DFT results

Q: What does DFT (r2SCAN) give for N at the Σ3 (111)[1-10] symmetric tilt grain boundary in fcc Ir (substituting for Ir 1.9 Å from the boundary plane, one solute atom per 0.77 nm²) (remark: this method missed its lab check; the solute relaxes over 1 Å off that site)?
A: The ΔE_seg from a bulk Ir interstitial site (negative = attractive) is 0.79 eV.